First-principles data

According to r2SCAN meta-GGA, an O atom (bonded to 1 Ga and 2 Zn; 3.41 Å from the defect) at interstitial H (charge +1; as a hydroxyl; nearest metals Zn at 2.5 Å, Ga at 2.7 Å, In at 2.8 Å, Zn at 2.9 Å and Zn at 3.0 Å) in low-density a-InGaZnO4 model with ρ = 5.53 g·cm⁻³ (remark: not checked against measurements; a learned potential made the glass; without the cell's charged background, about 0.2 eV higher per unit of positive charge; with the core hole its sign may differ) has an O 1s XPS binding energy shift (initial-state approximation) referenced to the mean of all O sites in the defect-free film of 0.05 eV and an initial-state oxygen 1s core-electron binding energy minus that of the same atom without the defect of 0.07 eV.